When a C atom (bonded to 2 H and C, and to 3 Mo of the surface) of intact adsorbed (2,4-dimethylpentadienyl)(ethylcyclopentadienyl)ruthenium on clean (110) surface of molybdenum (coverage 0.89 per nm²) is calculated with r2SCAN ΔSCF on r2SCAN+rVV10 geometries (remark: not checked against measurements; partly dissociated, with a bond stretched by over 18%), the core-level C 1s binding-energy shift (relative to C bonded to 2 H, C and Ru in gaseous Ru(EtCp)(dmpd), after adding the adsorbate-free surface's work function) is -0.02 eV, the initial-state part of the C 1s shift (relative to C bonded to 2 H, C and Ru in gaseous Ru(EtCp)(dmpd), after adding the adsorbate-free surface's work function) is 2.36 eV and the final-state (screening) part of the C 1s shift (relative to C bonded to 2 H, C and Ru in gaseous Ru(EtCp)(dmpd), after adding the adsorbate-free surface's work function) is -2.38 eV.

We ran PBEsol ΔSCF on r2SCAN geometries on the H–C complex (H_i–C_Si) in diamond cubic silicon (space group Fd-3m, #227) (charge -1, atom: C with 1 H at 1.14 Å and 3 Si at 1.95 to 1.96 Å, part of the defect) (remark: such values missed their lab check; one k-point can split like atoms by about 0.3 eV) and found that its core-level C 1s binding-energy shift (relative to C on Si's site at charge 0) is -1.02 eV.

We ran PBEsol ΔSCF on HSE06 geometries on a C atom (bonded to 1 H at 1.08 Å and 3 Si at 1.86 to 1.88 Å; bonded to the added H; 3.9 Å into the 4H-SiC from the interface at the Si face (0001) of 4H-SiC) (the higher in binding energy of 2 such) at a Si vacancy with added 4 H (charge 0; 3.2 Å into the 4H-SiC from the interface at the Si face (0001) of 4H-SiC) in a stack of SiO2/4H-SiC stack with (0001) and (000-1) interfaces (remark: atoms' shifts narrowly missed their lab check; one small model of the interface) and found that its core-level C 1s binding-energy shift (relative to the mean line inside the 4H-SiC without the defect) is 0.04 eV, its initial-state part of the C 1s shift (relative to the mean line inside the 4H-SiC without the defect) is -0.21 eV and its final-state (screening) part of the C 1s shift (relative to the mean line inside the 4H-SiC without the defect) is 0.25 eV.

We ran RPBE ΔSCF on r2SCAN+rVV10 geometries on a C atom (bonded to 3 C) of intact adsorbed Pt(MeCp)Me3 on clean (010) face of orthorhombic NiSi (Pnma, shortest axis b) (coverage 0.89 per nm²) (remark: not checked against measurements; the thin slab distorts; the surface is metastable, as it has a lower form; partly dissociated, with a bond stretched by over 18%; at best metastable, as a reacted form is lower) and found that its core-level C 1s binding-energy shift (relative to C bonded to 3 C and Pt in gaseous Pt(MeCp)Me3, after adding the adsorbate-free surface's work function) is -1.52 eV.

We ran r2SCAN ΔSCF on r2SCAN+rVV10 geometries on a C atom (bonded to 2 H and 2 C; one of 2 alike) of intact adsorbed 3-hexyne on Ru(0001)-(2×2) with 0.25 ML of O in hcp sites (coverage 0.99 per nm²) (remark: not checked against measurements) and found that its core-level C 1s binding-energy shift (relative to C bonded to 2 H and 2 C in gaseous hexyne, after adding the adsorbate-free surface's work function) is -1.44 eV, its initial-state part of the C 1s shift (relative to C bonded to 2 H and 2 C in gaseous hexyne, after adding the adsorbate-free surface's work function) is 0.89 eV and its final-state (screening) part of the C 1s shift (relative to C bonded to 2 H and 2 C in gaseous hexyne, after adding the adsorbate-free surface's work function) is -2.33 eV.

When a C atom (bonded to O and 2 C, and to Cu of the surface; C-O 1.31 Å, C-C 1.40 to 1.53 Å, C-surface Cu 2.36 Å) of intact adsorbed hexafluoroacetylacetone (enol) on clean (111) surface of copper (coverage 1.14 per nm²) is calculated with PBEsol ΔSCF on r2SCAN+rVV10 geometries (remark: not checked against measurements), the core-level C 1s binding-energy shift (relative to C bonded to O and 2 C in gaseous Hhfac, 1.23, 1.43 and 1.54 Å from its heavy neighbours, after adding the adsorbate-free surface's work function) is -3.69 eV.

When a C atom (in C2F3O2, which has no bond to the surface; bonded to 2 O and C) of reacted CF3COOH (split into C2F3O2 (with no bond to the surface) and H (on N)) on β-Si3N4(0001) termination carrying 6.0 NH2 + 6.0 NH per nm² (coverage 0.67 per nm²) is calculated with HSE06 ΔSCF on r2SCAN+rVV10 geometries (remark: not checked against measurements; other products may be lower; less sure, as electrons probably drifted into a level that the hole pulls down), the core-level C 1s binding-energy shift (relative to C bonded to 2 O and C in gaseous CF3COOH) is -4.04 eV.

We ran r2SCAN ΔSCF on r2SCAN+rVV10 geometries on a C atom (bonded to H, N and C; one of 2 alike) of intact adsorbed pyridine on hydroxylated monoclinic ZrO2(-111), with 4.5 bridging OH per nm² (coverage 0.75 per nm²) (remark: not checked against measurements) and found that its core-level C 1s binding-energy shift (relative to C bonded to H, N and C in gaseous pyridine) is -0.62 eV, its initial-state part of the C 1s shift (relative to C bonded to H, N and C in gaseous pyridine) is 0.62 eV and its final-state (screening) part of the C 1s shift (relative to C bonded to H, N and C in gaseous pyridine) is -1.24 eV.

We ran r2SCAN ΔSCF on r2SCAN+rVV10 geometries on a C atom (bonded to 3 H and N; one of 8 alike) of intact adsorbed Zr(NMe2)4 on bare RuAl(110) (coverage 1.00 per nm²) (remark: not checked against measurements) and found that its core-level C 1s binding-energy shift (relative to C bonded to 3 H and N in gaseous Zr(NMe2)4, after adding the adsorbate-free surface's work function) is -0.60 eV, its initial-state part of the C 1s shift (relative to C bonded to 3 H and N in gaseous Zr(NMe2)4, after adding the adsorbate-free surface's work function) is 1.59 eV and its final-state (screening) part of the C 1s shift (relative to C bonded to 3 H and N in gaseous Zr(NMe2)4, after adding the adsorbate-free surface's work function) is -2.19 eV.

When a C atom (in CO; bonded to O, and to 3 Ir of the surface) of the adsorbed product of the step CoCp(CO)2 → Co(C5H5)(CO)* + CO* on clean (111) surface of iridium (coverage 0.98 per nm²) is calculated with PBEsol ΔSCF on r2SCAN+rVV10 geometries (remark: not checked against measurements; the product may have lower forms), the core-level C 1s binding-energy shift (relative to C bonded to O and Co in gaseous CoCp(CO)2, after adding the adsorbate-free surface's work function) is -1.60 eV.

We ran r2SCAN ΔSCF on r2SCAN+rVV10 geometries on a C atom (in CO2; bonded to 2 O, and to O of the surface) of reacted CO2 (turned into CHO3 (with OH from the slab, on Hf)) on a-HfO2 (6.7 OH/nm²) (coverage 0.84 per nm²) (remark: not checked against measurements; one small patch, and a learned potential made the glass; other products may be lower; less sure, as electrons probably drifted into a level that the hole pulls down) and found that its core-level C 1s binding-energy shift (relative to C bonded to 2 O in gaseous CO2) is -3.47 eV and its final-state (screening) part of the C 1s shift (relative to C bonded to 2 O in gaseous CO2) is -2.53 eV.

We ran PBEsol ΔSCF on r2SCAN+rVV10 geometries on a C atom (in C4H8O; bonded to 3 H and C) of reacted butanal (inserted into a surface Si-O bond) on a-SiO2 (4.1 OH/nm²) (coverage 0.69 per nm²) (remark: not checked against measurements; one small patch, and a learned potential made the glass; the surface is metastable, as it has a lower form; other products may be lower) and found that its core-level C 1s binding-energy shift (relative to C bonded to 3 H and C in gaseous butanal) is -0.59 eV.